Computed values

An interstitial iron atom (Feᵢ) in alpha-quartz silica (M_tot = 3 μ_B at q = -1, M_tot = 2 μ_B at q = -2, metastable state at q = -2) was studied in HISS (remark: from an extrapolated curve; such values missed their lab check), where its Franck–Condon shift d_FC in charge state -2, from the geometry of charge state -1 equals 3.03 eV.